Formula	Symmetry	Functional	Lattice constant a [Å]	Lattice constant b [Å]	Lattice constant c [Å]
Rb2Sb2SSe3	P1	hybrid DFT (HSE06)	6.851	7.001	7.154